DFT results

As dangling-bond defect (two As–Ga back bonds, one As–In) after Cl addition, in the interfacial region of Al2O3 on In0.5Ga0.5As(110), 0.6 Å below interface 1 on the In0.5Ga0.5As side, top Al2O3/In0.5Ga0.5As(110) interface by TASK (remark: one site in one model; one charge is only metastable; a lower structure may be missing; the passivant doesn't stay bonded at the defect; the defect moves or rebonds away from this site; its depth differs with its charge; the same calculation in HSE06 missed its lab check) => thermodynamic charge transition level ε(0/-1) referenced to the In0.5Ga0.5As valence band maximum -0.01 eV